Relaxed structures from a DFT study of these cases:
- MoCl5 adsorbed on a full inhibitor layer of (dimethylamino)trimethylsilane (bound by SiMe3(NMe2) → SiC5H14N* + ½ H2; 1.9 per nm²) on bare Ir(111)
- the reaction MoCl5 → MoCl4* + Cl* at a full inhibitor layer of (dimethylamino)trimethylsilane (bound by SiMe3(NMe2) → SiC5H14N* + ½ H2; 1.9 per nm²) on bare Ir(111)
- the reaction MoCl5 → MoCl5* (between the inhibitors) at a full inhibitor layer of (dimethylamino)trimethylsilane (bound by SiMe3(NMe2) → SiC5H14N* + ½ H2; 1.9 per nm²) on bare Ir(111)
- MoCl5 adsorbed on a full inhibitor layer of (dimethylamino)trimethylsilane (bound by SiMe3(NMe2) → SiC5H14N* + ½ H2; 1.9 per nm²), less one molecule per cell, on bare Ir(111)
- the reaction MoCl5 → MoCl4* + Cl* at a full inhibitor layer of (dimethylamino)trimethylsilane (bound by SiMe3(NMe2) → SiC5H14N* + ½ H2; 1.9 per nm²), less one molecule per cell, on bare Ir(111)

They can include metastable forms and reference structures, such as a clean host or a free molecule. Learned potentials proposed many of the starting structures, and made any amorphous part.

A slab (C10Cl5H28Ir100MoN2Si2, net moment 1.1 μB), relaxed in r2SCAN+rVV10 with the first 50 atoms held:
148
Lattice="13.5546 0 0 -6.7773 11.7386 0 0 0 25" pbc="T T F"
Ir 0 1.565 6
Ir 2.711 1.565 6
Ir 5.422 1.565 6
Ir 8.133 1.565 6
Ir 10.844 1.565 6
Ir -1.355 3.913 6
Ir 1.356 3.913 6
Ir 4.066 3.913 6
Ir 6.777 3.913 6
Ir 9.488 3.913 6
Ir -2.711 6.261 6
Ir 0 6.261 6
Ir 2.711 6.261 6
Ir 5.422 6.261 6
Ir 8.133 6.261 6
Ir -4.066 8.608 6
Ir -1.355 8.608 6
Ir 1.356 8.608 6
Ir 4.066 8.608 6
Ir 6.777 8.608 6
Ir -5.422 10.956 6
Ir -2.711 10.956 6
Ir 0 10.956 6
Ir 2.711 10.956 6
Ir 5.422 10.956 6
Ir 1.355 0.783 8.213
Ir 4.066 0.783 8.213
Ir 6.777 0.783 8.213
Ir 9.488 0.783 8.213
Ir 12.199 0.783 8.213
Ir 0 3.13 8.213
Ir 2.711 3.13 8.213
Ir 5.422 3.13 8.213
Ir 8.133 3.13 8.213
Ir 10.844 3.13 8.213
Ir -1.356 5.478 8.213
Ir 1.355 5.478 8.213
Ir 4.066 5.478 8.213
Ir 6.777 5.478 8.213
Ir 9.488 5.478 8.213
Ir -2.711 7.826 8.213
Ir 0 7.826 8.213
Ir 2.711 7.826 8.213
Ir 5.422 7.826 8.213
Ir 8.133 7.826 8.213
Ir -4.066 10.174 8.213
Ir -1.355 10.174 8.213
Ir 1.355 10.174 8.213
Ir 4.066 10.174 8.213
Ir 6.777 10.174 8.213
Ir 10.839 0.001 10.397
Ir 1.348 2.347 10.373
Ir 4.067 2.347 10.369
Ir 6.783 2.345 10.368
Ir 9.501 2.342 10.388
Ir 12.189 2.355 10.421
Ir -2.695 4.692 10.404
Ir -0.016 4.693 10.402
Ir 2.714 4.705 10.383
Ir 5.422 4.718 10.402
Ir 8.139 4.696 10.38
Ir -4.062 7.048 10.387
Ir -1.351 7.042 10.363
Ir 6.766 7.043 10.396
Ir 1.363 7.051 10.395
Ir 4.077 7.051 10.437
Ir -5.403 9.38 10.42
Ir -2.709 9.409 10.413
Ir 0.003 9.408 10.419
Ir 2.705 9.377 10.444
Ir 5.412 9.383 10.398
Ir -4.063 11.736 10.384
Ir -1.353 11.725 10.434
Ir 1.36 11.731 10.387
Ir 6.777 11.735 10.376
Ir 0.02 1.554 12.541
Ir 2.701 1.597 12.534
Ir 5.423 1.632 12.536
Ir 8.131 1.595 12.534
Ir 1.37 3.912 12.544
Ir 6.793 3.903 12.541
Ir 9.483 3.914 12.549
Ir 8.142 6.234 12.532
Ir -2.695 6.262 12.529
Ir -0.014 6.256 12.531
Ir 6.779 8.623 12.544
Ir -5.446 10.97 12.548
Ir 2.714 10.968 12.541
Ir 5.44 10.962 12.54
Ir 4.053 3.906 12.551
Ir 2.702 6.231 12.556
Ir -4.088 8.584 12.633
Ir -1.368 8.594 12.572
Ir 1.354 8.584 12.629
Ir 10.84 1.545 12.677
Ir -1.349 3.913 12.726
Ir 5.445 6.248 12.711
Ir 4.084 8.619 12.684
Ir -2.738 11.001 12.712
Ir 0.011 11.002 12.716
C 10.889 1.275 14.772
C 4.144 8.788 14.791
Mo -1.392 9.768 14.81
H 0.876 3.939 14.937
H 9.172 4.415 14.905
H 7.764 6.312 14.857
H 11.733 0.628 15.042
N -1.245 3.914 14.967
H 2.324 5.806 14.966
N 5.644 6.218 14.951
Cl -3.553 8.374 14.979
Cl 0.74 8.405 14.959
H 9.982 0.75 15.101
H 4.741 4.303 15.141
H 6.51 4.292 15.076
H 6.972 7.878 15.126
H 3.248 9.316 15.135
H 4.998 9.419 15.068
Cl -3.048 11.509 15.052
Cl 0.268 11.516 15.065
H 0.166 2.331 15.174
H -2.29 5.758 15.163
H -0.523 5.899 15.155
C 0.063 3.388 15.43
C 6.933 6.815 15.375
C 5.638 4.829 15.468
C -1.364 5.293 15.504
Si 10.993 2.859 15.705
Si 4.293 7.201 15.728
C 9.408 3.832 15.804
C 2.808 6.092 15.908
H 8.583 3.128 15.955
H 3.083 5.173 16.432
H 0.162 3.521 16.512
H 2.063 6.613 16.512
H 7.078 6.683 16.453
H 5.692 4.832 16.565
H -1.348 5.279 16.601
H 9.432 4.525 16.65
Cl -1.391 9.353 17.142
C 11.489 2.498 17.477
C 4.826 7.596 17.483
H 5.663 8.294 17.531
H 12.342 1.822 17.553
H 10.64 2.004 17.958
H 3.976 8.072 17.981
H -1.847 3.396 18.06
H 5.082 6.709 18.069

A slab (C10Cl5H28Ir100MoN2Si2, net moment 1.2 μB), relaxed in r2SCAN+rVV10 with the first 50 atoms held:
148
Lattice="13.5546 0 0 -6.7773 11.7386 0 0 0 25" pbc="T T F"
Ir 0 1.565 6
Ir 2.711 1.565 6
Ir 5.422 1.565 6
Ir 8.133 1.565 6
Ir 10.844 1.565 6
Ir -1.355 3.913 6
Ir 1.356 3.913 6
Ir 4.066 3.913 6
Ir 6.777 3.913 6
Ir 9.488 3.913 6
Ir -2.711 6.261 6
Ir 0 6.261 6
Ir 2.711 6.261 6
Ir 5.422 6.261 6
Ir 8.133 6.261 6
Ir -4.066 8.608 6
Ir -1.355 8.608 6
Ir 1.356 8.608 6
Ir 4.066 8.608 6
Ir 6.777 8.608 6
Ir -5.422 10.956 6
Ir -2.711 10.956 6
Ir 0 10.956 6
Ir 2.711 10.956 6
Ir 5.422 10.956 6
Ir 1.355 0.783 8.213
Ir 4.066 0.783 8.213
Ir 6.777 0.783 8.213
Ir 9.488 0.783 8.213
Ir 12.199 0.783 8.213
Ir 0 3.13 8.213
Ir 2.711 3.13 8.213
Ir 5.422 3.13 8.213
Ir 8.133 3.13 8.213
Ir 10.844 3.13 8.213
Ir -1.356 5.478 8.213
Ir 1.355 5.478 8.213
Ir 4.066 5.478 8.213
Ir 6.777 5.478 8.213
Ir 9.488 5.478 8.213
Ir -2.711 7.826 8.213
Ir 0 7.826 8.213
Ir 2.711 7.826 8.213
Ir 5.422 7.826 8.213
Ir 8.133 7.826 8.213
Ir -4.066 10.174 8.213
Ir -1.355 10.174 8.213
Ir 1.355 10.174 8.213
Ir 4.066 10.174 8.213
Ir 6.777 10.174 8.213
Ir 2.719 0.002 10.373
Ir 5.43 0 10.429
Ir 10.852 0.006 10.393
Ir 1.357 2.342 10.376
Ir 4.074 2.349 10.385
Ir 6.768 2.336 10.41
Ir 9.497 2.339 10.395
Ir 12.192 2.35 10.422
Ir -2.697 4.682 10.398
Ir -0.017 4.687 10.403
Ir 2.715 4.703 10.377
Ir 5.423 4.717 10.406
Ir 8.133 4.69 10.376
Ir -4.063 7.045 10.374
Ir 1.36 7.046 10.378
Ir 6.763 7.041 10.399
Ir -1.355 7.052 10.396
Ir 4.076 7.052 10.428
Ir -5.423 9.397 10.397
Ir -2.705 9.396 10.383
Ir -0.012 9.397 10.442
Ir 2.717 9.389 10.398
Ir 5.415 9.387 10.399
Ir -6.758 11.727 10.415
Ir 1.352 11.733 10.391
Ir 0.019 1.564 12.541
Ir 2.69 1.6 12.526
Ir 8.139 1.587 12.544
Ir 1.368 3.916 12.545
Ir 4.049 3.934 12.539
Ir 6.796 3.922 12.547
Ir -2.728 6.244 12.538
Ir 8.151 6.246 12.542
Ir 0.016 6.256 12.549
Ir -4.09 8.566 12.528
Ir 1.366 8.576 12.549
Ir 6.788 8.617 12.543
Ir 2.718 10.958 12.53
Ir 5.435 10.953 12.538
Ir 5.428 1.625 12.642
Ir 9.482 3.912 12.55
Ir 2.695 6.249 12.556
Ir -1.358 8.559 12.629
Ir -2.742 10.944 12.597
Ir 10.838 1.541 12.677
Ir -1.344 3.907 12.72
Ir 5.439 6.27 12.715
Ir 4.064 8.632 12.671
Ir -5.388 10.965 12.665
Ir 0.042 10.951 12.703
C 10.873 1.263 14.771
C 4.079 8.912 14.765
H 0.882 3.873 14.944
H 9.163 4.424 14.915
H 2.409 5.73 14.934
H 7.667 6.322 14.946
Mo -2.004 10.995 14.885
H 11.712 0.613 15.048
Cl 4.975 1.667 15.044
N -1.241 3.884 14.967
N 5.545 6.305 14.966
Cl -1.79 8.565 15.026
H 4.907 9.575 15.044
Cl -4.674 10.971 14.997
H 9.96 0.745 15.093
H 6.305 4.338 15.138
H -0.494 5.857 15.134
H 6.927 7.921 15.143
H 3.156 9.415 15.082
Cl 0.4 10.994 15.102
H 0.146 2.274 15.16
H 4.537 4.453 15.183
H -2.261 5.732 15.174
C 0.058 3.331 15.427
C 6.842 6.867 15.421
C 5.461 4.93 15.51
C -1.335 5.261 15.505
Si 10.98 2.847 15.703
Si 4.206 7.333 15.705
C 9.403 3.833 15.807
C 2.639 6.332 15.821
H 8.572 3.137 15.961
H 1.8 7.021 15.966
H 0.155 3.445 16.511
H 6.938 6.765 16.507
H 5.5 4.947 16.606
H -1.299 5.248 16.602
H 9.439 4.52 16.659
H 2.682 5.656 16.679
Cl -2.384 10.951 17.222
C 11.468 2.478 17.477
C 4.7 7.72 17.472
H 5.536 8.418 17.539
H 12.312 1.791 17.555
H 3.838 8.196 17.949
H 10.609 1.993 17.951
H -1.862 3.371 18.064
H 4.942 6.834 18.065

A slab (C10Cl5H28Ir100MoN2Si2, net moment 1.1 μB), relaxed in r2SCAN+rVV10 with the first 50 atoms held:
148
Lattice="13.5546 0 0 -6.7773 11.7386 0 0 0 25" pbc="T T F"
Ir 0 1.565 6
Ir 2.711 1.565 6
Ir 5.422 1.565 6
Ir 8.133 1.565 6
Ir 10.844 1.565 6
Ir -1.355 3.913 6
Ir 1.356 3.913 6
Ir 4.066 3.913 6
Ir 6.777 3.913 6
Ir 9.488 3.913 6
Ir -2.711 6.261 6
Ir 0 6.261 6
Ir 2.711 6.261 6
Ir 5.422 6.261 6
Ir 8.133 6.261 6
Ir -4.066 8.608 6
Ir -1.355 8.608 6
Ir 1.356 8.608 6
Ir 4.066 8.608 6
Ir 6.777 8.608 6
Ir -5.422 10.956 6
Ir -2.711 10.956 6
Ir 0 10.956 6
Ir 2.711 10.956 6
Ir 5.422 10.956 6
Ir 1.355 0.783 8.213
Ir 4.066 0.783 8.213
Ir 6.777 0.783 8.213
Ir 9.488 0.783 8.213
Ir 12.199 0.783 8.213
Ir 0 3.13 8.213
Ir 2.711 3.13 8.213
Ir 5.422 3.13 8.213
Ir 8.133 3.13 8.213
Ir 10.844 3.13 8.213
Ir -1.356 5.478 8.213
Ir 1.355 5.478 8.213
Ir 4.066 5.478 8.213
Ir 6.777 5.478 8.213
Ir 9.488 5.478 8.213
Ir -2.711 7.826 8.213
Ir 0 7.826 8.213
Ir 2.711 7.826 8.213
Ir 5.422 7.826 8.213
Ir 8.133 7.826 8.213
Ir -4.066 10.174 8.213
Ir -1.355 10.174 8.213
Ir 1.355 10.174 8.213
Ir 4.066 10.174 8.213
Ir 6.777 10.174 8.213
Ir 8.132 -0.001 10.373
Ir 10.847 0.006 10.391
Ir 1.355 2.339 10.375
Ir 4.091 2.333 10.405
Ir 6.782 2.345 10.379
Ir 9.483 2.33 10.424
Ir 12.19 2.351 10.416
Ir -2.699 4.686 10.401
Ir -0.015 4.686 10.398
Ir 2.714 4.701 10.375
Ir 5.42 4.714 10.401
Ir 8.134 4.691 10.373
Ir -4.064 7.043 10.382
Ir 1.358 7.044 10.371
Ir 4.073 7.05 10.423
Ir 6.762 7.04 10.397
Ir -1.359 7.061 10.404
Ir -5.411 9.388 10.443
Ir -2.714 9.386 10.42
Ir -0.002 9.413 10.423
Ir 2.723 9.387 10.394
Ir 5.419 9.384 10.396
Ir -6.767 11.73 10.4
Ir -4.064 11.725 10.395
Ir -1.363 11.727 10.383
Ir 0.013 1.578 12.532
Ir 2.704 1.596 12.545
Ir 1.365 3.915 12.541
Ir 4.045 3.907 12.547
Ir 6.781 3.936 12.535
Ir -2.716 6.241 12.538
Ir 8.126 6.232 12.535
Ir 0.011 6.26 12.543
Ir 1.369 8.588 12.54
Ir 6.753 8.592 12.546
Ir 2.712 10.942 12.532
Ir 5.42 10.954 12.534
Ir 5.385 1.598 12.575
Ir 8.151 1.593 12.57
Ir 9.482 3.925 12.551
Ir 2.687 6.244 12.552
Ir -1.315 8.572 12.645
Ir 0.02 10.94 12.555
Ir -5.47 10.964 12.64
Ir 10.846 1.543 12.665
Ir -1.344 3.916 12.718
Ir 5.399 6.237 12.718
Ir -4.103 8.551 12.672
Ir 4.059 8.624 12.677
Ir -2.71 11.013 12.704
Cl 6.921 0.868 14.537
C 10.867 1.298 14.766
C 4.084 8.864 14.776
Mo -3.115 10.252 14.842
H 0.883 3.878 14.938
H 9.161 4.455 14.894
H 2.188 5.817 14.898
N -1.239 3.915 14.964
H 7.488 6.089 14.98
N 5.378 6.166 14.972
H 11.701 0.647 15.055
H 9.951 0.785 15.084
H 6.042 4.163 15.148
H 4.279 4.347 15.099
H -0.47 5.88 15.125
Cl -4.142 8.113 15.111
Cl -1.081 8.924 15.093
H 3.196 9.427 15.09
H 4.953 9.469 15.066
Cl -5.388 11.143 15.099
H 0.127 2.291 15.17
H -2.237 5.784 15.16
H 6.805 7.706 15.232
C 0.053 3.351 15.427
C 5.205 4.785 15.482
C -1.32 5.297 15.494
C 6.684 6.649 15.47
Si 10.976 2.885 15.695
Si 4.097 7.272 15.699
C 9.412 3.892 15.801
C 2.472 6.368 15.803
H 8.575 3.216 16
H 1.681 7.103 15.987
H 0.152 3.475 16.51
Cl -2.435 11.681 16.518
H 9.478 4.611 16.625
H 5.182 4.787 16.579
H -1.288 5.286 16.592
H 2.484 5.659 16.636
H 6.766 6.503 16.552
H 12.296 1.819 17.549
C 11.458 2.514 17.471
C 4.589 7.608 17.48
H 5.463 8.255 17.567
H 10.595 2.037 17.947
H 3.749 8.129 17.951
H -1.862 3.406 18.057
H 4.769 6.702 18.064
